Calculated properties

DFT-PBEsol gives KBeSb in P-6m2 a C13 of 6.34 GPa, a C33 of 48.33 GPa, a C44 of 14.00 GPa, a Voigt-Reuss-Hill Poisson ratio ν_VRH of 0.208, a polycrystalline longitudinal sound velocity of 4.360 km s⁻¹ and a vt (polycrystal) of 2.647 km s⁻¹.
DFT-HSE06 predicts that Mo2Ru3Ni in P-6m2 has a C13 of 143.4 GPa, a C33 of 455.2 GPa, a C44 of 82.34 GPa, a maximum local spin moment of 0.966 μ_B, a Voigt-Reuss-Hill Poisson ratio ν_VRH of 0.317 and a polycrystalline longitudinal sound velocity of 6.032 km s⁻¹.
WC gives CsTl2I3 in P-3m1 a C13 of 13.65 GPa, a C33 of 18.99 GPa, a C44 of 12.51 GPa, a Voigt-Reuss-Hill Poisson ratio ν_VRH of 0.323, a polycrystalline longitudinal sound velocity of 2.025 km s⁻¹ and a vt (polycrystal) of 1.036 km s⁻¹.
DFT-PBEsol gives rhombohedral SrAg2Au in No. 160 a C13 of 24.96 GPa, a C33 of 58.97 GPa, a C44 of 16.77 GPa, a directionally averaged bare plasma frequency of 5.205 eV, an intraband plasma energy for polarisation parallel to the basal plane of 5.784 eV and a Drude plasma energy ħω_p along the c axis of 3.790 eV.
DFT-PBEsol gives CdZn3S2Se2 in R3m a C13 of 41.63 GPa, a C33 of 127.1 GPa, a C44 of 21.15 GPa, a Voigt-Reuss-Hill Poisson ratio ν_VRH of 0.327, a polycrystalline longitudinal sound velocity of 4.460 km s⁻¹ and a vt (polycrystal) of 2.262 km s⁻¹.
DFT-PBEsol predicts that tetragonal Ca2AuSb in No. 123 has a C13 of 45.85 GPa, a C33 of 68.32 GPa, a C44 of 27.39 GPa, a directionally averaged bare plasma frequency of 4.009 eV, an intraband plasma energy for polarisation parallel to the basal plane of 2.627 eV and a Drude plasma energy ħω_p along the c axis of 5.867 eV.
DFT-PBEsol gives trigonal Be4Zn4S7Se in No. 156 a C13 of 44.98 GPa, a C33 of 182.0 GPa, a C44 of 37.60 GPa, a Voigt-Reuss-Hill Poisson ratio ν_VRH of 0.278, a polycrystalline longitudinal sound velocity of 6.229 km s⁻¹ and a vt (polycrystal) of 3.457 km s⁻¹.
DFT-PBEsol predicts that ZrIr2Zn in P4/mmm has a C13 of 191.8 GPa, a C33 of 309.5 GPa, a C44 of 98.68 GPa, a Voigt-Reuss-Hill Poisson ratio ν_VRH of 0.331, a polycrystalline longitudinal sound velocity of 4.805 km s⁻¹ and a vt (polycrystal) of 2.417 km s⁻¹.
DFT-PBEsol predicts that rhombohedral V3Fe5 in No. 155 (remark: doubtful) has a C13 of 149.6 GPa, a C33 of 358.4 GPa, a C44 of 122.9 GPa, a maximum local spin moment of 1.520 μ_B, a Voigt-Reuss-Hill Poisson ratio ν_VRH of 0.281 and a polycrystalline longitudinal sound velocity of 6.770 km s⁻¹.
DFT-PBEsol predicts that RuCo2Ni2 in R-3m has a C13 of 136.4 GPa, a C33 of 454.3 GPa, a C44 of 108.4 GPa, a maximum local spin moment of 1.697 μ_B, a Voigt-Reuss-Hill Poisson ratio ν_VRH of 0.292 and a polycrystalline longitudinal sound velocity of 6.428 km s⁻¹.
r2SCAN+rVV10 gives tetragonal In2GeF4 in No. 139 a C13 of 22.37 GPa, a C33 of 48.04 GPa, a C44 of 19.09 GPa, a Voigt-Reuss-Hill Poisson ratio ν_VRH of 0.294, a polycrystalline longitudinal sound velocity of 3.461 km s⁻¹ and a vt (polycrystal) of 1.871 km s⁻¹.
AM05 gives hexagonal SrAuP in No. 187 a C13 of 30.99 GPa, a C33 of 100.8 GPa, a C44 of 32.95 GPa, a Voigt-Reuss-Hill Poisson ratio ν_VRH of 0.265, a polycrystalline longitudinal sound velocity of 4.030 km s⁻¹ and a vt (polycrystal) of 2.280 km s⁻¹.
DFT-PBEsol gives Hf2RuCu in P4/mmm a C13 of 128.3 GPa, a C33 of 222.6 GPa, a C44 of 67.21 GPa, a directionally averaged bare plasma frequency of 4.477 eV, an intraband plasma energy for polarisation parallel to the basal plane of 4.558 eV and a Drude plasma energy ħω_p along the c axis of 4.309 eV.
BEEF-vdW predicts that Mg4Se3Te in R3m has a C13 of 25.62 GPa, a C33 of 72.22 GPa, a C44 of 13.71 GPa, a Voigt-Reuss-Hill Poisson ratio ν_VRH of 0.327, a polycrystalline longitudinal sound velocity of 4.333 km s⁻¹ and a vt (polycrystal) of 2.195 km s⁻¹.
DFT-PBEsol predicts that tetragonal Be2CdZnTe4 in No. 82 has a C13 of 39.73 GPa, a C33 of 73.39 GPa, a C44 of 34.70 GPa, a Voigt-Reuss-Hill Poisson ratio ν_VRH of 0.279, a polycrystalline longitudinal sound velocity of 3.966 km s⁻¹ and a vt (polycrystal) of 2.196 km s⁻¹.
DFT-HSE06 predicts that rhombohedral Ga2TeSe in No. 166 has a C13 of 42.98 GPa, a C33 of 86.49 GPa, a C44 of 13.64 GPa, a Voigt-Reuss-Hill Poisson ratio ν_VRH of 0.359, a polycrystalline longitudinal sound velocity of 3.622 km s⁻¹ and a vt (polycrystal) of 1.699 km s⁻¹.
DFT-PBEsol predicts that rhombohedral Ba2NiLi in No. 160 has a C13 of 5.26 GPa, a C33 of 20.14 GPa, a C44 of 4.57 GPa, a Voigt-Reuss-Hill Poisson ratio ν_VRH of 0.295, a polycrystalline longitudinal sound velocity of 2.246 km s⁻¹ and a vt (polycrystal) of 1.210 km s⁻¹.
HISS predicts that hexagonal BaCaO2 in No. 194 has a C13 of 49.90 GPa, a C33 of 202.0 GPa, a C44 of 48.05 GPa, a Voigt-Reuss-Hill Poisson ratio ν_VRH of 0.272, a polycrystalline longitudinal sound velocity of 5.639 km s⁻¹ and a vt (polycrystal) of 3.158 km s⁻¹.
DFT-PBEsol predicts that trigonal Ba2MgF6 in No. 164 has a C13 of 57.71 GPa, a C33 of 124.6 GPa, a C44 of 37.39 GPa, a Voigt-Reuss-Hill Poisson ratio ν_VRH of 0.295, a polycrystalline longitudinal sound velocity of 4.838 km s⁻¹ and a vt (polycrystal) of 2.610 km s⁻¹.
DFT-PBEsol gives BaTaP2 in R-3m a C13 of 69.89 GPa, a C33 of 178.5 GPa, a C44 of 82.82 GPa, a Voigt-Reuss-Hill Poisson ratio ν_VRH of 0.261, a polycrystalline longitudinal sound velocity of 4.717 km s⁻¹ and a vt (polycrystal) of 2.683 km s⁻¹.
DFT-HSE06 gives tetragonal W2IrCo in No. 123 a C13 of 210.0 GPa, a C33 of 582.5 GPa, a C44 of 213.5 GPa, a Voigt-Reuss-Hill Poisson ratio ν_VRH of 0.268, a polycrystalline longitudinal sound velocity of 5.626 km s⁻¹ and a vt (polycrystal) of 3.168 km s⁻¹.
rVV10 predicts that rhombohedral CaAgTeCl in No. 166 has a C13 of 35.12 GPa, a C33 of 59.52 GPa, a C44 of 16.88 GPa and a Voigt-Reuss-Hill Poisson ratio ν_VRH of 0.351.
DFT-PBEsol predicts that tetragonal MoFe2AlN in No. 123 has a C13 of 100.4 GPa, a C33 of 547.3 GPa, a C44 of 100.9 GPa, a maximum local spin moment of 1.756 μ_B, a Voigt-Reuss-Hill Poisson ratio ν_VRH of 0.267 and a polycrystalline longitudinal sound velocity of 7.257 km s⁻¹.
DFT-PBEsol gives RbIrTe2 in P-3m1 a C13 of 27.67 GPa, a C33 of 64.57 GPa, a C44 of 23.31 GPa, a Voigt-Reuss-Hill Poisson ratio ν_VRH of 0.264, a polycrystalline longitudinal sound velocity of 3.386 km s⁻¹ and a vt (polycrystal) of 1.918 km s⁻¹.